We ran r²SCAN on an O atom (bonded to 3 In and 1 Zn; 3.06 Å from the defect) at an O vacancy holding one H (charge -1; as H on metal; the missing O was bonded to 1 In, 1 Ga and 1 Zn; nearest metals Zn at 1.8 Å, In at 2.4 Å, Ga at 2.8 Å, In at 2.9 Å and Zn at 3.0 Å) in low-density a-InGaZnO₄ model with ρ = 5.53 g·cm⁻³ (remark: not checked against measurements; a learned potential made the glass; metals trap two of the electrons, and in HSE06 such forms are almost never as stable as charge +1; includes a lasting rearrangement of the glass; without the cell's charged background, about 0.2 eV higher per unit of positive charge; with the core hole its sign may differ) and found that its initial-state O 1s core-level shift (CLS) from the mean O binding energy in the defect-free film is -0.18 eV and its change in the atom's initial-state O 1s binding energy on introducing the defect is 0.08 eV.

When an O atom (bonded to 2 In and 2 Zn; 3.59 Å from the defect) at an O vacancy holding one H (charge +1; as H on metal; the missing O was bonded to 1 In, 1 Ga and 1 Zn; nearest metals Ga at 1.8 Å, In at 2.1 Å, Zn at 2.4 Å, In at 3.2 Å and Zn at 3.3 Å) in amorphous mixed oxide of indium, gallium and zinc in the atomic proportions 4:2:3 is calculated with r²SCAN (remark: not checked against measurements; a learned potential made the glass; without the cell's charged background, about 0.2 eV higher per unit of positive charge; with the core hole its sign may differ), the initial-state O 1s core-level shift (CLS) from the mean O binding energy in the defect-free film is 0.24 eV and the change in the atom's initial-state O 1s binding energy on introducing the defect is 0.19 eV.